{"compound": "MnGa4", "space_group": "#229", "method": "DFT (PBE)", "remark": "doubtful", "density of states N(E) averaged over approximately E_F ± 0.4 eV [states/eV per atom]": 0.357}
{"compound": "ordered HgTe0.5S0.5", "space_group": "#166", "method": "revPBE", "Fermi-level density of states [states/eV per atom]": 0.544}
{"compound": "Fe3NiB4", "space_group": "Pm", "system": "+1.6% biaxial strain in the (010) plane", "method": "DFT (PBE)", "net magnetization [Bohr magnetons per atom]": 0.34}
{"compound": "ordered In0.25Al0.75P", "space_group": "#160", "system": "biaxial ε_∥ = +1.5%, (10-10) plane", "method": "GW (G₀W₀@PBE)", "calculated E_g^dir [eV]": 2.376}
{"compound": "NbMoS4", "system": "2D sheet, in-plane uniaxial ε = +3%, ⊥ shortest lattice translation, other dimensions kept constant", "method": "PW91", "density of states N(E) averaged over approximately E_F ± 0.2 eV [states/eV per atom]": 0.478, "strain energy [meV per atom]": 9.290, "uniaxial stress (tension positive) [N/m]": 3.223}
{"compound": "Mn3PtAs", "space_group": "#115", "method": "DFT (PBEsol)", "atomic volume [Å³/atom]": 17.6}
{"compound": "AlGaSe2Te", "space_group": "#160", "method": "DFT (PBEsol)", "density of states N(E) averaged over approximately E_F ± 0.2 eV [states/eV per atom]": 0.254}
{"compound": "Sr3Ru2SnO9", "space_group": "#65", "system": "biaxial ε_∥ = -1.5%, (001) plane", "method": "DFT (PBEsol)", "density of states N(E) averaged over approximately E_F ± 0.4 eV [states/eV per atom]": 0.626, "largest atomic spin magnetic moment [Bohr magnetons]": 0.002}
{"compound": "cubic BaTiO3", "system": "starting from the Pm-3m structure", "method": "DFT (PBE)", "Hill-averaged shear modulus G_H [GPa]": 106.9, "isotropic Young's modulus in the Voigt–Reuss–Hill (VRH) scheme [GPa]": 263.2, "C11 [GPa]": 283.3, "C12 [GPa]": 103.2, "C44 [GPa]": 119.8, "experiment": "Young's modulus = 120 GPa (cubic, ceramic, above Tc), C11 = 214 GPa (cubic), C12 = 140 GPa (cubic), C44 = 108 GPa (cubic, single crystal, paraelectric phase); BaTiO3 (tetragonal, P4mm): shear modulus = 67 GPa (polycrystal, 293 K)"}
{"compound": "In4PAsSb2", "space_group": "I-4", "system": "-1.5% biaxial strain in the (001) plane", "method": "PET-OMat-S (machine-learned potential)", "atomic volume [Å³/atom]": 31.5}
{"compound": "ordered Sn0.75Si0.25O2", "space_group": "#148", "method": "rigid-ion Morse (force field)", "lowest Γ-point phonon frequency excluding acoustic modes (imaginary reported as negative) [1/cm]": 110.2}
{"compound": "SrZrAs2", "space_group": "#166", "method": "DFT (PBEsol)", "atomic volume [Å³/atom]": 24.1}